r²SCAN+U predicts that Fe1 O24 P6 V3 (R3) has a 3d-projected electron count per Fe site in the occupied bands of 5.5, a centre of gravity of the occupied Fe 3d states with respect to the top of the valence band of -5.51 eV, a 3d-projected electron count per V site in the occupied bands of 2.8, a centre of gravity of the occupied V 3d states with respect to the top of the valence band of -4.42 eV, a 3p-projected electron count per P site in the occupied bands of 1.0 and a centre of gravity of the occupied P 3p states with respect to the top of the valence band of -5.26 eV.

DFT-r2SCAN predicts that strontium silver iridium oxide (Sr2AgIrO6) (P-1) has a 4d-projected electron count per Ag site in the occupied bands of 9.4, a centre of gravity of the occupied Ag 4d states with respect to the top of the valence band of -3.44 eV, a 5d-projected electron count per Ir site in the occupied bands of 6.0, a centre of gravity of the occupied Ir 5d states with respect to the top of the valence band of -5.16 eV, a 2p-projected electron count per O site in the occupied bands of 5.0 and a centre of gravity of the occupied O 2p states with respect to the top of the valence band of -2.92 eV.

DFT-r2SCAN gives Sr5Rh (Pmma) a 4d-projected electron count per Rh site in the occupied bands of 9.1 and an EF-referenced center of mass of the occupied Rh 4d partial DOS of -1.55 eV.

DFT-r2SCAN predicts that ZrCo3B (Pm-3m) has a 4d-projected electron count per Zr site in the occupied bands of 3.0, an EF-referenced center of mass of the occupied Zr 4d partial DOS of -2.98 eV, a 3d-projected electron count per Co site in the occupied bands of 7.9, an EF-referenced center of mass of the occupied Co 3d partial DOS of -2.29 eV, a 2p-projected electron count per B site in the occupied bands of 2.8 and an EF-referenced center of mass of the occupied B 2p partial DOS of -4.75 eV.

r²SCAN+rVV10 predicts that thallium lanthanum yttrium selenide (Tl2LaYSe4) (P2/m) has a 6s-projected electron count per Tl site in the occupied bands of 1.9, a centre of gravity of the occupied Tl 6s states with respect to the top of the valence band of -4.75 eV, a 6p-projected electron count per Tl site in the occupied bands of 0.9, a 5d-projected electron count per La site in the occupied bands of 1.8, a 4f-projected electron count per La site in the occupied bands of 0.2 and a centre of gravity of the occupied La 4f states with respect to the top of the valence band of -1.69 eV.

DFT-r2SCAN predicts that IrPd intermetallic (Pmmn) has a 5d-projected electron count per Ir site in the occupied bands of 7.8, an EF-referenced center of mass of the occupied Ir 5d partial DOS of -3.63 eV, a 4d-projected electron count per Pd site in the occupied bands of 9.2 and an EF-referenced center of mass of the occupied Pd 4d partial DOS of -3.15 eV.

r²SCAN+U predicts that AcScNpO6 (P-31c) has a 3d-projected electron count per Sc site in the occupied bands of 1.2, a centre of gravity of the occupied Sc 3d states with respect to the top of the valence band of -2.47 eV, a 6d-projected electron count per Ac site in the occupied bands of 0.9, a centre of gravity of the occupied Ac 6d states with respect to the top of the valence band of -2.64 eV, a 5f-projected electron count per Ac site in the occupied bands of 0.4 and a centre of gravity of the occupied Ac 5f states with respect to the top of the valence band of -1.93 eV.

DFT-r2SCAN predicts that As1 Pt2 Se3 Y6 (C2/m) has a 4d-projected electron count per Y site in the occupied bands of 2.0, an EF-referenced center of mass of the occupied Y 4d partial DOS of -3.07 eV, a 5d-projected electron count per Pt site in the occupied bands of 9.0, an EF-referenced center of mass of the occupied Pt 5d partial DOS of -3.62 eV, a 4s-projected electron count per As site in the occupied bands of 1.5 and an EF-referenced center of mass of the occupied As 4s partial DOS of -11.10 eV.

r²SCAN+rVV10 predicts that KTl2LaBr6 (P21/c) has a 4f-projected electron count per La site in the occupied bands of 0.2, a centre of gravity of the occupied La 4f states with respect to the top of the valence band of -1.11 eV, a 4p-projected electron count per Br site in the occupied bands of 5.4 and a centre of gravity of the occupied Br 4p states with respect to the top of the valence band of -1.44 eV.

DFT-r2SCAN predicts that F7 Ge1 In1 (P21) has a 4p-projected electron count per Ge site in the occupied bands of 0.7, a centre of gravity of the occupied Ge 4p states with respect to the top of the valence band of -4.12 eV, a 2p-projected electron count per F site in the occupied bands of 5.6 and a centre of gravity of the occupied F 2p states with respect to the top of the valence band of -1.88 eV.

DFT-r2SCAN predicts that B8 La9 Na3 O27 (P-62m) has a 5d-projected electron count per La site in the occupied bands of 1.1, a centre of gravity of the occupied La 5d states with respect to the top of the valence band of -2.64 eV, a 4f-projected electron count per La site in the occupied bands of 0.2, a centre of gravity of the occupied La 4f states with respect to the top of the valence band of -1.65 eV, a 2p-projected electron count per B site in the occupied bands of 1.0 and a centre of gravity of the occupied B 2p states with respect to the top of the valence band of -4.25 eV.

DFT-r2SCAN gives CoNi2PdN (P4/mmm) a 3d-projected electron count per Co site in the occupied bands of 7.5, an EF-referenced center of mass of the occupied Co 3d partial DOS of -2.87 eV, a 3d-projected electron count per Ni site in the occupied bands of 8.7, an EF-referenced center of mass of the occupied Ni 3d partial DOS of -2.03 eV, a 4d-projected electron count per Pd site in the occupied bands of 9.4 and an EF-referenced center of mass of the occupied Pd 4d partial DOS of -2.79 eV.